1. wurtzite SiGe (P63mc, no. 186): r2SCAN meta-GGA volume 21.4 Å³/atom
2. In2SeS (Pmn21): SevenNet-0 (machine-learned potential) formation energy -0.49 eV/atom
3. ZrHf2NbN4 (Cmmm), -1.2% uniaxial strain along [010]: DFT (PBEsol) volume 11.1 Å³/atom
4. BiTeI (P63mc, no. 186): PET-MAD-S 1.6+D3(BJ) (machine-learned potential) volume 37.8 Å³/atom
5. Sn3SSe5 (R3, no. 146), (0001) biaxial strain, ε = -0.75%: PET-OMAD-S+D3(BJ) (machine-learned potential) energy relative to the unstrained cell 0.769 meV/atom, mean in-plane stress, positive in tension -0.722 GPa
6. gallium telluride (GaTe) (R3m, no. 160): HSE06@PBE calculated band gap 0.47 eV [lab value: GaTe (layered, C2/m): band gap 1.66 eV (300 K)]
7. D022 NbAl3: PW91 volume 16.0 Å³/atom
8. zirconium nickel silicide (Zr7NiSi8) (Pm, no. 6): MACE-MPA-0 (machine-learned potential) formation energy -0.79 eV/atom